Compound	Symmetry	System	Theory	Remark	Result
In6Se5S	P3m1	substitutional P on the S site (PS), 1/4 substitution	vdW-DF-cx	doubtful: it includes the strain energy of another functional's geometry	substitutional energy 1.93 eV
CaAu2Al	Pnma	(100)-oriented surface, 3.7 Å thick	DFT (r2SCAN)	-	surface energy γ 1.01 J/m²
CuPd15Ag20	Cm	-	DFT (r2SCAN)	-	a-axis lattice constant 16.94 Å; cell length b 8.051 Å; unit-cell edge length c 8.875 Å
monoclinic LaTaO4	P21/c	Sn substituting for Ta, 1 in 4	rMS-RPBEl	-	calculated largest gap near EF 3.853 eV; calculated ε(lowest unoccupied) − ε(highest occupied) 0.000 eV